Calculated properties

In4HfTiSe6 (space group Pm, #6)
functional: MN15
remark: doubtful: it includes the strain energy of another functional's geometry
ΔE_mix vs. P21/m In2TiSe3 and P21/m In2HfSe3: 1.473 meV per atom